Task: estimate the r2SCAN with HSE06 band edges result for the As_{P} defect in alpha-FeP4 (4e site, x = 0.07, y = 0.72, z = 0.86, in the growth limit that most favours the defect).
Answer: formation energy (EF = Eg/2) 0.20 eV

Q: What does HSE06 give for a configurationally random alloy of CuAlxSc1−xO2 (x = 0.367) (space group P63/mmc, hexagonal)?
A: The computed band-gap energy is 3.58 eV.

Task: estimate the r2SCAN with HSE06 band edges result for the N_{O} defect in copper indium tungsten oxide CuInW2O8 (space group C2/c, monoclinic) (Wyckoff site 8f, x = 0.14, y = 0.05, z = 0.06, optimal growth conditions for forming this defect).
Answer: ΔEf(q = 0) with the Fermi energy at the VBM 3.14 eV and ΔEf(q = -1) with the Fermi energy at the VBM 3.23 eV

Q: What does HSE06 give for a random alloy of SnS0.5Te0.5 (space group Pnma)?
A: The Ec(k ≈ (0, 0.32, 0)) − E_VBM is 1.16 eV, the Ec(k ≈ (0, 0.49, 0.12)) − E_VBM is 1.30 eV, the Ec(k ≈ (0, 0.3, 0.24)) − E_VBM is 1.30 eV and the Ec(k ≈ (0, 0.36, 0.13)) − E_VBM is 1.54 eV.